crystal  case  functional  remark  activation energy of the reverse reaction from the separately adsorbed products [eV]
H$_2$O$_2$* → OOH* + H* on Mo(110) already carrying 10.7 × 10¹⁴ O adatoms/cm²  1.12 nm² cell  r²SCAN+rVV10//rev-vdW-DF2  the same calculation in rev-vdW-DF2 missed its lab check on clean surfaces' barriers; the layer rearranges into a lower form than its reference; a bond is so stretched that an adsorbate may be little more than its pieces; a pose with a barely broken bond is lower; includes a transfer of charge that depends on the cell, and is probably overstated; an adsorbed state may be short-lived; the layer has a lower arrangement that the search missed; only an estimate, as no saddle converged  2.09